transition-state theory on PBE0-D3(BJ) run on gas-phase reaction Si(vinyl)Cl3 → SiHCl3 + C2H2 (remark: not checked against measurements) finished: log10 of the high-pressure-limit rate constant in s⁻¹ at 200 °C = -28.2, log10 of the high-pressure-limit rate constant in s⁻¹ at 300 °C = -21.0, log10 of the high-pressure-limit rate constant in s⁻¹ at 400 °C = -15.8
transition-state theory on ωB97M-V//PBE0-D3(BJ) run on gas-phase reaction AlCl2(NHEt) → AlHCl2 + HN=CHMe (remark: not checked against measurements; the saddle lies below the separated products) finished: log10 of the high-pressure-limit rate constant in s⁻¹ at 200 °C = -3.4, log10 of the high-pressure-limit rate constant in s⁻¹ at 300 °C = -0.6, log10 of the high-pressure-limit rate constant in s⁻¹ at 400 °C = 1.5
transition-state theory on ωB97M-V//PBE0-D3(BJ) run on gas-phase reaction AsH2(OEt) → AsH2(OH) + C2H4 (remark: not checked against measurements) finished: log10 of the high-pressure-limit rate constant in s⁻¹ at 200 °C = -15.3, log10 of the high-pressure-limit rate constant in s⁻¹ at 300 °C = -10.1, log10 of the high-pressure-limit rate constant in s⁻¹ at 400 °C = -6.5
transition-state theory on ωB97M-V//PBE0-D3(BJ) run on gas-phase reaction SeH(NMe2) → Se + HNMe2 (remark: not checked against measurements; the products need a change of spin) finished: log10 of the high-pressure-limit rate constant in s⁻¹ at 200 °C = -2.8, log10 of the high-pressure-limit rate constant in s⁻¹ at 300 °C = 0.0, log10 of the high-pressure-limit rate constant in s⁻¹ at 400 °C = 1.9
transition-state theory on CCSD(T)//PBE0-D3(BJ) run on gas-phase reaction HfCl3(NiPr2) → HfHCl3 + iPrN=CMe2 (remark: not checked against measurements; the saddle lies below the separated products) finished: log10 of the high-pressure-limit rate constant in s⁻¹ at 200 °C = -6.3, log10 of the high-pressure-limit rate constant in s⁻¹ at 300 °C = -2.8, log10 of the high-pressure-limit rate constant in s⁻¹ at 400 °C = -0.4
transition-state theory on PBE0-D3(BJ) run on the gas-phase reaction ZnMe(NiPr2) → ZnMe(NHiPr) + propene (remark: not checked against measurements) finished: log10 of the high-pressure-limit rate constant in s⁻¹ at 200 °C = -14.8, log10 of the high-pressure-limit rate constant in s⁻¹ at 300 °C = -9.9, log10 of the high-pressure-limit rate constant in s⁻¹ at 400 °C = -6.4
transition-state theory on ωB97M-V//PBE0-D3(BJ) run on gas-phase reaction TaCl4(OMe) → TaHCl4 + HCHO (remark: not checked against measurements; the saddle lies below the separated products) finished: log10 of the high-pressure-limit rate constant in s⁻¹ at 200 °C = -10.7, log10 of the high-pressure-limit rate constant in s⁻¹ at 300 °C = -6.4, log10 of the high-pressure-limit rate constant in s⁻¹ at 400 °C = -3.4
transition-state theory on PBE0-D3(BJ) run on gas-phase reaction Pb(OiPr)4 → PbH(OiPr)3 + Me2CO (remark: not checked against measurements) finished: log10 of the high-pressure-limit rate constant in s⁻¹ at 200 °C = -4.5, log10 of the high-pressure-limit rate constant in s⁻¹ at 300 °C = -1.2, log10 of the high-pressure-limit rate constant in s⁻¹ at 400 °C = 1.2
transition-state theory on ωB97M(2)//ωB97M-V run on gas-phase reaction SiH3(SiMe3) → SiH2 + SiHMe3 (remark: not checked against measurements; the saddle lies below the separated products) finished: log10 of the high-pressure-limit rate constant in s⁻¹ at 200 °C = -6.4, log10 of the high-pressure-limit rate constant in s⁻¹ at 300 °C = -2.3, log10 of the high-pressure-limit rate constant in s⁻¹ at 400 °C = 0.6
transition-state theory on PBE0-D3(BJ) run on gas-phase reaction Al(OMe)3 → AlH(OMe)2 + HCHO (remark: not checked against measurements; the saddle lies below the separated products) finished: log10 of the high-pressure-limit rate constant in s⁻¹ at 200 °C = -8.2, log10 of the high-pressure-limit rate constant in s⁻¹ at 300 °C = -4.4, log10 of the high-pressure-limit rate constant in s⁻¹ at 400 °C = -1.7
transition-state theory on r2SCAN-D4//PBE0-D3(BJ) run on gas-phase reaction Al(nPr)Cl2 → AlHCl2 + propene (remark: not checked against measurements; the saddle lies below the separated products) finished: log10 of the high-pressure-limit rate constant in s⁻¹ at 200 °C = -0.8, log10 of the high-pressure-limit rate constant in s⁻¹ at 300 °C = 1.5, log10 of the high-pressure-limit rate constant in s⁻¹ at 400 °C = 3.2
transition-state theory on CCSD(T)//ωB97M-V run on gas-phase reaction CoHI → Co + HI (remark: not checked against measurements; spin-orbit coupling is treated only roughly; a large T1 diagnostic) finished: log10 of the high-pressure-limit rate constant in s⁻¹ at 200 °C = -10.9, log10 of the high-pressure-limit rate constant in s⁻¹ at 300 °C = -6.7, log10 of the high-pressure-limit rate constant in s⁻¹ at 400 °C = -3.7